DFT results

Q: What does r²SCAN+SOC give for BaRh₂GaAs(1 0 0) [I4mm, tetragonal] (film thickness 4.2 Å)?
A: The density of states within about 0.2 eV of the Fermi energy is 0.585 states/eV per atom.

Q: What does DFT (PBEsol) give for Li at the Zn position (LiZn) (site 2 of 4) in Cd₂Zn₄STe₅ [P1, triclinic] (substituted fraction x = 1/8)?
A: The cell length a is 4.270 Å, the cell parameter along the b axis is 7.494 Å, the unit-cell parameter c is 11.47 Å, the doped-site bond distance d_avg, averaged over the 4 nearest neighbours is 2.657 Å and the volumetric strain based on volume per atom is -0.198 %.